First-principles data

LAK on r2SCAN geometries gives an In atom (bonded to 4 O; 3.49 Å from the defect) at an O vacancy holding one H (charge +1; as H on metal; the missing O was bonded to 1 In and 2 Ga; nearest metals Ga at 1.8 Å, In at 2.3 Å, Ga at 2.7 Å, In at 3.6 Å and In at 3.6 Å) in amorphous phase of In-Ga-Zn-O with 4:1:1 cation stoichiometry (remark: such values missed their lab check, which had only other elements; a learned potential made the glass) a quadrupole coupling C_Q of ¹¹⁵In of 158 MHz.
harmonic transition-state theory on RPBE//rev-vdW-DF2 gives decomposition of adsorbed CH₂NC to adsorbed CH₂ and adsorbed CN on Al/Co-terminated CoAl(110) (remark: the program warned about an electronic state; the barrier may be far too high, as the path may not begin at the reactant's lowest pose) a log10 of the forward rate constant in s⁻¹ (200 °C) of 3.6, a log10 of the forward rate constant in s⁻¹ (300 °C) of 5.1, a log10 of the forward rate constant in s⁻¹ (400 °C) of 6.2 and a log10 of the backward rate constant in s⁻¹ (300 °C, per site at unit coverages) of 3.7.